Ag4ScMg3 (space group P4/mmm, #123), P4/mmm order with 50% unlike pairs by r²SCAN+rVV10 → average DOS within approximately ±0.4 eV of the Fermi level 0.426 states/eV per atom